Calculated properties

| compound | system | functional | remark | result |
|---|---|---|---|---|
| dried amorphous SiO2, with strained, exposed Si and 1.4 free OH per nm² | surface Si atom (bonded to 3 O, and to F of the adsorbate; 0.9 Å below the adsorbate-free surface's top heavy atom) beside reacted NF3 (split into FNO (with O from the slab, with no bond to the surface) and 2 × F (on Si)), coverage 0.69 per nm² | r²SCAN ΔSCF on r²SCAN+rVV10 geometries | its lab check passed, but had no case like this; one small patch, and a learned potential made the glass; the surface is metastable, as it has a lower form; other products may be lower | core-level Si 2p3/2 binding energy (from the vacuum level of the adsorbate-free surface, calibrated to one measured line) 109.15 eV; core-level Si 2p3/2 binding-energy shift (relative to the substrate's own line) 0.34 eV; initial-state part of the Si 2p3/2 shift (relative to the substrate's own line) 0.03 eV; final-state (screening) part of the Si 2p3/2 shift (relative to the substrate's own line) 0.31 eV |
| clean NiSi(010) surface (indexed in Pnma with b as the shortest axis) | surface Si atom (bonded to H, 4 Ni and Si; 0.1 Å above the adsorbate-free surface's top heavy atom) beside reacted HF (split into F (on Si) and H (on Si)), θ = 0.89 nm⁻² | RPBE ΔSCF on r²SCAN+rVV10 geometries | its lab check passed, but had no case like this; the thin slab distorts; the surface is metastable, as it has a lower form; other products may be lower | core-level Si 2p3/2 binding energy (from the Fermi level, calibrated to one measured line) 99.20 eV; core-level Si 2p3/2 binding-energy shift (relative to the substrate's own line) -0.48 eV |
| Si(111) with a full monolayer of Cl, one bound to each top Si atom | surface Si atom (bonded to 3 Si, and to C of the adsorbate; 2.0 Å below the adsorbate-free surface's top heavy atom) beside reacted InMe3 (split into C2H6ClIn (with Cl from the slab, with no bond to the surface) and CH3 (on Si)), θ = 0.87 nm⁻² | HSE06 ΔSCF on r²SCAN+rVV10 geometries | its lab check passed, but had no case like this; other products may be lower | core-level Si 2p3/2 binding energy (from the vacuum level of the adsorbate-free surface, calibrated to one measured line) 105.23 eV; core-level Si 2p3/2 binding-energy shift (relative to the substrate's own line) 0.00 eV |
| dimerized (100) surface of Si0.5Ge0.5 with (2×1) periodicity and one hydrogen atom adsorbed on each dimer atom | surface Si atom (bonded to H, Si and Ge, and to C of the adsorbate; level with the adsorbate-free surface's top heavy atom) beside reacted ZnEt2 (split into C2H5Zn (on Ge) and C2H5 (on Si)), θ = 0.82 nm⁻² | r²SCAN ΔSCF on r²SCAN+rVV10 geometries | its lab check passed, but had no case like this; one random arrangement of the alloy; other products may be lower | core-level Si 2p3/2 binding energy (from the vacuum level of the adsorbate-free surface, calibrated to one measured line) 104.30 eV; core-level Si 2p3/2 binding-energy shift (relative to the substrate's own line) 0.34 eV; initial-state part of the Si 2p3/2 shift (relative to the substrate's own line) -0.13 eV; final-state (screening) part of the Si 2p3/2 shift (relative to the substrate's own line) 0.47 eV |
| amorphous Si3N4 with 4.3 F and 4.3 NH per nm² | surface Si atom (bonded to F and 3 N; 1.5 Å below the surface's top heavy atom; one of 4 alike) | HSE06 ΔSCF on r²SCAN+rVV10 geometries | its lab check passed, but had no case like this; one small patch, and a learned potential made the glass; the surface is metastable, as it has a lower form | core-level Si 2p3/2 binding energy (from the vacuum level, calibrated to one measured line) 108.08 eV; core-level Si 2p3/2 binding-energy shift (relative to the substrate's own line) 0.99 eV |
| clean Si-Co-Si trilayer-terminated CoSi2(111) | surface Si atom (bonded to 3 Co and 3 Si, and to C of the adsorbate; 0.1 Å below the adsorbate-free surface's top heavy atom) beside intact adsorbed CF3, θ = 0.91 nm⁻² | PBEsol ΔSCF on r²SCAN+rVV10 geometries | its lab check passed, but had no case like this; at best metastable, as a reacted form is lower | core-level Si 2p3/2 binding energy (from the Fermi level, calibrated to one measured line) 99.23 eV; core-level Si 2p3/2 binding-energy shift (relative to the substrate's own line) -0.35 eV |